First-principles data

Formula, Space group, System, Functional, Remark, Substitution energy E_sub [eV]
L10 CoPt, "P4/mmm, #123", "antimony atom occupying a cobalt lattice site (Sb_Co), 1 out of 16", MACE-MPA-0 (machine-learned potential), -, 0.35
Lu3Pd4, R-3, "Cu substituting for Pd (site 2 of 3), 1 in 16", rev-vdW-DF2, -, 1.29
Hf3ZrN2, C2/m, "O substituting for N (next to 4 Hf and 2 Zr), 1 in 12", r²SCAN+rVV10, -, -1.59
LaSc₂Ga₂, "I4/mmm, #139", "tantalum atom occupying a scandium lattice site (Ta_Sc), 1 out of 10", rMS-RPBEl, doubtful: it includes the strain energy of another functional's geometry, 1.15
ordered Cd₀.₂₅Hg₀.₃₇₅Zn₀.₃₇₅S, "P4̄, #81", "bismuth atom occupying a zinc lattice site (Bi_Zn) (site 1 of 2), 1 out of 6", HSE06, doubtful: it includes the strain energy of another functional's geometry, 3.19
Nb₃B₂, "P4/mbm, #127", "selenium atom occupying a boron lattice site (Se_B), 1 out of 12", PET-OMat-S (machine-learned potential), -, 1.83
SnGeTe2, Pm, "Pb substituting for Ge (site 2 of 2), 1 in 8", LDA, doubtful: it includes the strain energy of another functional's geometry, -0.53
Ti₃Sn, "Pm3̄m, #221", "manganese atom occupying a titanium lattice site (Mn_Ti), 1 out of 24", rev-vdW-DF2, doubtful: it includes the strain energy of another functional's geometry, 1.01
La3NiSn, P63/mmc, "Cd substituting for Sn, 1 in 6", r²SCAN+SOC, doubtful: it includes the strain energy of another functional's geometry, 0.99
D019 WCo₃, -, "tin atom occupying a cobalt lattice site (Sn_Co), 1 out of 18", optPBE-vdW, doubtful: it includes the strain energy of another functional's geometry, 1.94
NaBeAs, "P6₃/mmc, #194", "lead atom occupying a sodium lattice site (Pb_Na), 1 out of 8", PET-OMat-S (machine-learned potential), -, 1.39
K₄Au₇Ge₂, "R3̄m, #166", "aluminum atom occupying a germanium lattice site (Al_Ge), 1 out of 4", r²SCAN+SOC, doubtful: it includes the strain energy of another functional's geometry, -0.14